We ran DFT (r2SCAN) on TiSn₂ [#140] and found that its lowest zone-center optical phonon frequency (negative if imaginary) is 59.46 cm-1.
We ran PET-MAD-S 1.6 (machine-learned potential) on C54 RuAl₂ (-3% biaxial strain in the (001) plane, other dimensions held) and found that its lowest zone-center optical phonon frequency (negative if imaginary) is 140.2 cm-1.
We ran PET-OMat-S (machine-learned potential) on MgScZnGa [#47] and found that its lowest zone-center optical phonon frequency (negative if imaginary) is 86.52 cm-1.
We ran DFT (r2SCAN) on Ga₃AlP₂As₂ [#160] and found that its lowest zone-center optical phonon frequency (negative if imaginary) is 58.35 cm-1, its direction-averaged optical dielectric constant is 9.615 and its directionally averaged long-wavelength refractive index is 3.101.
When CsNdO₂ [#166] is calculated with SevenNet-l3i5 (machine-learned potential), the lowest zone-center optical phonon frequency (negative if imaginary) is 44.92 cm-1.
When ZnNbF₆ [#149] (+0.8% biaxial strain in the (0001) plane) is calculated with DFT (PBEsol), the lowest zone-center optical phonon frequency (negative if imaginary) is 108.3 cm-1.
When LiBF4 [Cmcm] is calculated with DFT (r2SCAN), the lowest zone-center optical phonon frequency (negative if imaginary) is 61.32 cm-1.
When LiBeP [#166] is calculated with DFT (PBEsol), the lowest zone-center optical phonon frequency (negative if imaginary) is 123.8 cm-1, the lattice thermal conductivity (κ_xx + κ_yy + κ_zz)/3 at room temperature is 15.18 W/(m·K), the lattice thermal conductivity κ_⊥ (normal to c) at room temperature is 18.45 W/(m·K), the lattice contribution to the c-axis thermal conductivity at room temperature is 8.628 W/(m·K), the average lattice thermal conductivity of the isotopically pure crystal at room temperature is 15.40 W/(m·K) and the direction-averaged optical dielectric constant is 7.830.
We ran SevenNet-0 (machine-learned potential) on Ca₂AlTaO₆ [#148] and found that its lowest zone-center optical phonon frequency (negative if imaginary) is 25.89 cm-1.
We ran DFT (PBEsol) on Ca₂PbSe₃ [#164] and found that its lowest zone-center optical phonon frequency (negative if imaginary) is 57.50 cm-1, its direction-averaged optical dielectric constant is 7.799, its lattice thermal conductivity (κ_xx + κ_yy + κ_zz)/3 at room temperature is 2.225 W/(m·K), its lattice thermal conductivity κ_⊥ (normal to c) at room temperature is 2.367 W/(m·K), its lattice contribution to the c-axis thermal conductivity at room temperature is 1.940 W/(m·K) and its average lattice thermal conductivity of the isotopically pure crystal at room temperature is 2.257 W/(m·K).
When ZnBiCl [#63] is calculated with rVV10, the lowest zone-center optical phonon frequency (negative if imaginary) is 12.49 cm-1.
When LuCuO₂ [#194] is calculated with DFT (PBEsol), the lowest zone-center optical phonon frequency (negative if imaginary) is 26.68 cm-1, the direction-averaged optical dielectric constant is 5.201, the directionally averaged linear coefficient of thermal expansion (CTE) at room temperature is 0.438 10⁻⁶/K, the linear thermal expansion coefficient perpendicular to the c axis at room temperature is 1.859 10⁻⁶/K, the α_c at room temperature is -2.404 10⁻⁶/K and the Grüneisen constant γ at room temperature is 0.072.
We ran DFT (r2SCAN) on Li₂BaSiS₄ [#121] and found that its lowest zone-center optical phonon frequency (negative if imaginary) is 95.44 cm-1, its direction-averaged optical dielectric constant is 4.271, its directionally averaged long-wavelength refractive index is 2.067 and its linear birefringence (e-ray index minus o-ray index) is 0.017.
We ran DFT (PBEsol) on SrLu₂S₄ [#227] and found that its lowest zone-center optical phonon frequency (negative if imaginary) is 50.11 cm-1, its direction-averaged optical dielectric constant is 5.258, its directionally averaged long-wavelength refractive index is 2.293 and its linear birefringence (e-ray index minus o-ray index) is 0.000.
We ran DFT (PBEsol) on SrMgZrPt₂ [#119] and found that its lowest zone-center optical phonon frequency (negative if imaginary) is 92.64 cm-1.
We ran N12 on VFeCoGa [#216] (+1.6% biaxial strain in the (001) plane) and found that its lowest zone-center optical phonon frequency (negative if imaginary) is 198.4 cm-1.
We ran hybrid DFT (HSE06) on Mg₆Al₂N [#225] (on the lattice of Mg6In2N) and found that its lowest zone-center optical phonon frequency (negative if imaginary) is 100.4 cm-1.
When LiAlC2O6 [R-3] is calculated with DFT (PBEsol), the lowest zone-center optical phonon frequency (negative if imaginary) is 229.8 cm-1, the direction-averaged optical dielectric constant is 2.905, the lattice thermal conductivity (κ_xx + κ_yy + κ_zz)/3 at room temperature is 9.566 W/(m·K), the lattice thermal conductivity κ_⊥ (normal to c) at room temperature is 12.39 W/(m·K), the lattice contribution to the c-axis thermal conductivity at room temperature is 3.914 W/(m·K) and the average lattice thermal conductivity of the isotopically pure crystal at room temperature is 9.612 W/(m·K).
When BaTaN₂ [#166] is calculated with BEEF-vdW, the lowest zone-center optical phonon frequency (negative if imaginary) is 40.41 cm-1.
When AgInSiS₄ [#82] is calculated with DFT (PBEsol), the lowest zone-center optical phonon frequency (negative if imaginary) is 55.52 cm-1, the direction-averaged optical dielectric constant is 6.767, the lattice thermal conductivity (κ_xx + κ_yy + κ_zz)/3 at room temperature is 3.202 W/(m·K), the lattice thermal conductivity κ_⊥ (normal to c) at room temperature is 3.280 W/(m·K), the lattice contribution to the c-axis thermal conductivity at room temperature is 3.044 W/(m·K) and the average lattice thermal conductivity of the isotopically pure crystal at room temperature is 3.221 W/(m·K).
We ran DFT (PBEsol) on InGaBAlP₄ [#6] (-3.6% uniaxial strain along [001], other dimensions held) and found that its lowest zone-center optical phonon frequency (negative if imaginary) is 52.71 cm-1.
When NbCo₃Si₄ [#146] is calculated with GFN1-xTB (tight binding), the lowest zone-center optical phonon frequency (negative if imaginary) is 89.05 cm-1.
When MgLi₂SnSSe₃ [#8] is calculated with PET-OMat-S (machine-learned potential), the lowest zone-center optical phonon frequency (negative if imaginary) is 69.14 cm-1.
When MgHgZn₂Te₄ [#156] (-3% biaxial strain in the (0001) plane, other dimensions held) is calculated with PET-OMat-S (machine-learned potential), the lowest zone-center optical phonon frequency (negative if imaginary) is 23.14 cm-1.
When KBrCl₂ [#166] is calculated with vdW-DF2, the lowest zone-center optical phonon frequency (negative if imaginary) is 62.38 cm-1.
When CaAu₂AgZn₂ [#164] (-3% biaxial strain in the (0001) plane, other dimensions held) is calculated with DFT (r2SCAN), the lowest zone-center optical phonon frequency (negative if imaginary) is 67.65 cm-1.
When Pd₂AuZn₃ [#123] (at 2.5 GPa) is calculated with DFT (PBEsol), the lowest zone-center optical phonon frequency (negative if imaginary) is 65.12 cm-1.
When YCuGe [#186] (on the lattice of YAuGe) is calculated with hybrid DFT (HSE06), the lowest zone-center optical phonon frequency (negative if imaginary) is 82.21 cm-1.
We ran DFT (PBEsol) on RbAu₃S₂ [#164] and found that its lowest zone-center optical phonon frequency (negative if imaginary) is 43.92 cm-1, its direction-averaged optical dielectric constant is 6.602 and its directionally averaged long-wavelength refractive index is 2.569.
When Nb₂Zn [#140] is calculated with DFT (PBEsol), the lowest zone-center optical phonon frequency (negative if imaginary) is 102.8 cm-1.
We ran DFT (PBEsol) on CdSnAsSb [R3m] and found that its lowest zone-center optical phonon frequency (negative if imaginary) is 35.17 cm-1.
We ran MACE-MPA-0 (machine-learned potential) on Ba₂SnGe [#38] (+1.5% biaxial strain in the (001) plane) and found that its lowest zone-center optical phonon frequency (negative if imaginary) is 58.92 cm-1.